tetragonal Ti2CN (I4_1/amd), single additional Nb atom, ordered alloy, occupying one Ti site after displacing its Ti atom by r2SCAN meta-GGA → Bader charge on Nb 1.89 e, local magnetic moment on Nb 0 μB, relaxation volume 25.0 Å³, minimum Nb-C distance 2.13 angstrom, minimum Nb-N distance 2.16 angstrom
Pd2Si (P-62m), Nb migration by the vacancy mechanism, on Pd's site, paired with a vacancy of Pd by r2SCAN meta-GGA → Q_Bader(Nb), lowest-energy state 1.23 e, magnetic moment of Nb in the lowest-energy state 0 μB, ground-state relaxation volume -2.7 Å³, shortest Nb–Si interatomic distance in the most stable configuration 2.62 angstrom, shortest Nb–Pd interatomic distance in the most stable configuration 2.78 angstrom
an extra Nb atom in amorphous W50Si20N30, relaxed from the largest voids, mean over sites by r2SCAN meta-GGA (remark: a learned potential made the glass) → QB(Nb) at the TS of the lowest-Ea hop 1.24 e, volume assigned to niobium by Bader partitioning at the transition state of the lowest-activation-energy hop 13.3 Å³, Nb magnetic moment at the saddle point of the easiest hop 0 μB, d_min(Nb–X), X = any atom, at the lowest-energy-barrier saddle point 2.08 angstrom
hexagonal TaSi2 (P6_222), vacancy-mediated migration of Nb, occupying the Ta lattice site, associated with a missing Ta atom by r2SCAN meta-GGA → Bader charge on Nb at the saddle point 0.88 e, Nb magnetic moment at the saddle point 0 μB, V_rel (saddle point) 4.6 Å³, shortest Nb-Si interatomic distance at the saddle point 2.59 angstrom, shortest Nb-Ta interatomic distance at the saddle point 3.19 angstrom
RuSi (Pm-3m), Nb migration by the vacancy mechanism, on Si's site, paired with a vacancy of Si by r2SCAN meta-GGA → Q_Bader(Nb), lowest-energy state 1.43 e, magnetic moment of Nb in the lowest-energy state 0 μB, ground-state relaxation volume 1.2 Å³, shortest Nb–Ru interatomic distance in the most stable configuration 2.54 angstrom, shortest Nb–Si interatomic distance in the most stable configuration 2.91 angstrom